Calculated properties

DFT (r2SCAN) predicts that the 8 O atoms (those within 4 Å of the defect) at an O vacancy holding one H (charge -1; as H on metal; the missing O was bonded to 2 Ga and 1 Zn; nearest metals Ga at 1.7 Å, Ga at 1.8 Å, Zn at 3.1 Å, Zn at 3.3 Å and In at 3.4 Å) in InGaZnO4 (amorphous, low density, 5.24 g/cm³) (remark: not checked against measurements; a learned potential made the glass; metals trap two of the electrons, and in HSE06 such forms are almost never as stable as charge +1; without the cell's charged background, about 0.2 eV higher per unit of positive charge) has a mean initial-state O 1s binding-energy shift (relative to the same atoms without the defect) of 0.07 eV.

r2SCAN on r2SCAN+rVV10 geometries predicts that a free-standing ZrO2 slab (parent phase: cubic Fm-3m, orientation: (111), cation layers: 5) (at -3% biaxial strain, bare, held to its symmetry) (remark: not checked against measurements; keeps its phase only while its symmetry is held) has a surface energy (mean of both faces, relative to the equally strained crystal) of 0.75 J/m2, an energy relative to the bulk monoclinic (P21/c) phase without strain of 433.3 meV per cation and a magnitude of the difference between its faces' vacuum levels of 0.00 eV.

r2SCAN on r2SCAN+rVV10 geometries gives a C atom (bonded to 3 H and O; one of 4 alike) of intact adsorbed Sn(OMe)4 on α-cristobalite SiO2(101) surface with 4.9 single silanol groups per nm² (coverage 0.61 per nm²) a Bader charge of C (ground state) of 0.52 e, a Bader charge of C (with the core hole, counting its charge) of -0.56 e, an adsorbate's gain of Bader electrons with the core hole (which overstates the charge transfer) of 0.09 and a range of the initial-state C 1s shifts over the like atoms (highest less lowest) of 0.05 eV.

hybrid DFT (HSE06) gives Be/O co-substituted wurtzite Al0.67Sc0.33N (8.33% of cation sites Be, 8.33% of anion sites O) (stress-free, one quasi-random Al28Sc16Be4N44O4 cell, single domain) (remark: not checked against measurements) an elastic constant C11 of 283 GPa, an elastic constant C12 of 134 GPa, an elastic constant C13 of 116 GPa, an elastic constant C33 of 195 GPa and an elastic constant C44 of 98 GPa.

r2SCAN+rVV10 predicts that an F atom (in F3Si; bonded to Si, and to Mo of the surface; one of 2 alike) of reacted SiF4 (split into F3Si (on Mo) and F (on Mo)) on Mo(110) (clean surface) (coverage 0.89 per nm²) (remark: other products may be lower) has a bond length F-Si of 1.66 Å, a bond length F-Mo (to the surface) of 2.41 Å and a height above the adsorbate-free surface's top heavy atom of 2.4 Å.

PBEsol on HSE06 geometries predicts that Mn on Si's site in diamond cubic Si [Fd-3m] (charge +1, spin 1, about Td symmetry, nucleus: Si with 4 Si at 2.36 Å, 7.69 Å from the atom with the most spin, mean of 12 alike) (remark: may be spin-contaminated; the isotropic part lacks core polarization) has an isotropic ²⁹Si hyperfine coupling a of 0.58 MHz and an axial ²⁹Si hyperfine coupling b (A∥ = a + 2b) of 0.49 MHz.

ωB97M-V/SMD//B3LYP-D4 with 12 explicit outer waters and a learned potential's vibrations predicts that the aqueous conversion of [Zn(C3H2O4)(OH)(H2O)4]⁻ (octahedral, singlet, ligand bound by 1 carboxyl O) to [Zn(C3H2O4)(OH)(H2O)3]⁻ (square pyramidal, singlet, ligand bound by 1 carboxyl O) (balanced by liquid water; ligand, in any protonation state: malonate) (remark: not checked against measurements; unsure by about 10 kJ/mol) has a standard Gibbs energy change at 25 °C of 22.0 kJ/mol.

CCSD(T)//ωB97X-D3(BJ) gives the dissociation of an isolated SiH(OH) molecule into Si(OH) and H⁻ upon capture of a free electron (remark: not checked against measurements) a thermochemical threshold energy at 0 K of 2.43 eV.

r2SCAN + Landauer transport gives interstitial F at the Σ11 (113)[1-10] symmetric tilt grain boundary in fluorite CoSi2 (1.07 solute atoms per nm²) (remark: this method missed its lab check on pure metals' clean boundaries; may not be converged) a specific resistance added to the clean boundary's of -0.2 fΩ m², a specific resistance of 1.79 fΩ m², a mean electron reflection probability of 58.9 % and a Landauer conductance per area of 0.3294 ×10¹⁵ S/m².

CCSD(T)//ωB97X-D3(BJ) gives the gas-phase dissociative ionization e⁻ + allyl → C2H3⁺ + CH2 + 2 e⁻ (parent molecule: allyl radical) (remark: not checked against measurements) a thermochemical threshold energy at 0 K of 13.88 eV.

ωB97X-D3(BJ) predicts that gaseous SiBr2⁻ (doublet, anion of: dibromosilylene) has a Si-Br distance (center to ligand) of 2.378 Å and a Br-Si-Br angle of 98 degrees.

DFT (r2SCAN) gives Ge on Si's site next to a vacancy of N in β-Si3N4 [P63/m] (on the N site with 3 Si neighbours at a mean 1.74 Å, net spin 1 μB at charge -2 and 0 μB at charge -3, in a metastable form at charge -3) (remark: such barriers missed their lab check, and real ones can be far lower) a classical capture barrier from the configuration-coordinate curves (electron capture at charge -2) of 0.01 eV and a Marcus capture barrier (electron capture at charge -2) of 0.02 eV.

transition-state theory on r2SCAN+rVV10 gives the reaction Ru(tmm)(CO)3 → Ru(tmm)(CO)2* + CO* (Ru(tmm)(CO)3 = tricarbonyl(trimethylenemethane)ruthenium) at a full inhibitor layer of aniline (bound by aniline → C6H6N* + ½ H2; 1.9 per nm²) on bare Ru(0001) (1.57 nm² cell, gas at 10 Pa) (remark: not checked against measurements; the product can fall back, so it assumes a further step that takes 1 s; with estimated vibrations) a log10 of the net rate per site in s⁻¹, ignoring competing reactions (150 °C) of 2.7, a log10 of the net rate per site in s⁻¹, ignoring competing reactions (250 °C) of 2.2 and a log10 of the net rate per site in s⁻¹, ignoring competing reactions (350 °C) of 1.8.

optB88-vdW//r2SCAN+rVV10 gives the reaction OH* + CF3C2H4SH → C3H4F3S* + H2O on amorphous HfO2 with 6.7 OH per nm² (1.19 nm² cell) (remark: not checked against measurements; one patch of a glass that a learned potential made) a reaction energy (from the separated reactants to the adsorbed products) of -0.97 eV, a reaction energy (from the separated reactants to the separated products) of 0.57 eV and a desorption energy of the gaseous product of 1.55 eV.

harmonic transition-state theory on RPBE//rev-vdW-DF2 predicts that CCCCC* → CCC* + C2* on Ir(111) has a log10 of the forward rate constant in s⁻¹ (200 °C) of -5.2, a log10 of the forward rate constant in s⁻¹ (300 °C) of -2.1, a log10 of the forward rate constant in s⁻¹ (400 °C) of 0.1 and a log10 of the backward rate constant in s⁻¹ (300 °C, per site at unit coverages) of 2.0.

DFT (r2SCAN) gives a Ga atom (bonded to 5 O; 3.02 Å from the defect) at interstitial H (charge +1; as a hydroxyl; nearest metals In at 2.5 Å, Ga at 2.7 Å, In at 2.7 Å, In at 2.9 Å and Ga at 2.9 Å) in amorphous oxide with a metal composition of In:Ga:Zn = 2:1:2 (remark: not checked against measurements; a learned potential made the glass; without the cell's charged background, about 0.2 eV higher per unit of positive charge; with the core hole its sign may differ) an initial-state Ga 1s binding-energy shift (relative to its element's mean in the defect-free film) of 0.01 eV and an initial-state Ga 1s binding-energy shift (relative to the same atom without the defect) of 0.09 eV.

hybrid DFT (HSE06) gives V_O with 2 added F near the a-Al2O3/a-InGaZnO4 interface (5.1 Å into the amorphous Al2O3 from interface 2) (remark: one site in one model; includes a wider rearrangement of the stack; a lower structure may be missing; not checked against measurements) a binding energy (positive if bound) relative to 2 separate atoms of interstitial F 4.2 Å into the amorphous Al2O3 (Fermi level at the VBM of amorphous InGaZnO4) of 0.80 eV, a binding energy (positive if bound) relative to 2 separate atoms of interstitial F 4.2 Å into the amorphous Al2O3 (Fermi level at mid-gap of amorphous InGaZnO4) of 0.80 eV and a binding energy (positive if bound) relative to 2 separate atoms of interstitial F 4.2 Å into the amorphous Al2O3 (Fermi level at the CBM of amorphous InGaZnO4) of 0.80 eV.

r2SCAN + a Boltzmann size-effect model gives AgInLi2 [No. 216] ((001) top surface, current along [110], single crystal with fully diffuse surfaces) (remark: not checked against measurements; its bulk resistivity comes from a calculation that missed its lab check) a thin-film resistivity at 295 K (5 nm thick) of 17.6 μΩ cm, a thin-film resistivity at 295 K (10 nm thick) of 13.0 μΩ cm and a thin-film resistivity at 295 K (20 nm thick) of 10.4 μΩ cm.

RPBE//rev-vdW-DF2 predicts that SiH2Cl2(ads) → SiHCl2(ads) + H(ads) on Si-terminated NbSi2(10-12) (remark: not checked against measurements) has a reaction energy (each species adsorbed separately) of -0.42 eV.

DFT-PBEsol gives wurtzite AlN with 12.5% Be and 12.5% Ge on the cation sublattice (stress-free, one quasi-random Al36Be6Ge6N48 cell) a static permittivity perpendicular to c (at fixed strain) of 9.05 and a static permittivity along c (at fixed strain) of 10.60.

ωB97M-V/C-PCM//B3LYP-D4 gives the aqueous oxidation of the Si-H bond of SiH(SiH3)2-H (a cluster model of silicon) by H2O2 with HCl (3 further explicit waters, etchant at 1 mol/L, its parts already together, one-step oxidation) (remark: this method missed its lab check; probably too high, as this functional overestimates saddles with a long O-O bond) a Gibbs energy barrier at 25 °C (largest rise from the reactants or any minimum reached first) of 139.6 kJ/mol and a log10 of the Eyring rate per bond in s⁻¹ (25 °C, 1 mol/L of preassociated etchant) of -11.7.

DFT (r2SCAN) predicts that the Σ25 (430)[001] symmetric tilt grain boundary in diamond-cubic C has a shortest C-C distance of 1.46 Å.

r2SCAN + T-matrix and Boltzmann transport predicts that In on Al's site in zinc-blende AlAs [F-43m] (neutral, 1e20 defects/cm³) (remark: this method missed its lab check) has a mean phonon-defect scattering rate from the mass change alone (0.5 THz) of 0.023 ns⁻¹, a mean phonon-defect scattering rate from the mass change alone (1 THz) of 0.48 ns⁻¹, a mean phonon-defect scattering rate from the mass change alone (1.5 THz) of 4.5 ns⁻¹, a mean phonon-defect scattering rate from the mass change alone (2 THz) of 43 ns⁻¹, a mean phonon-defect scattering rate from the mass change alone (3 THz) of 44 ns⁻¹ and a mean phonon-defect scattering rate from the mass change alone (4 THz) of 29 ns⁻¹.

r2SCAN+rVV10//rev-vdW-DF2 predicts that the reaction AlH(acac)* → AlH* + acac* on Rh(111) (acac: acetylacetonate) (remark: the same calculation in rev-vdW-DF2 missed its lab check; the slab's lower magnetic state isn't used) has an activation barrier from the adsorbed reactant of 1.66 eV.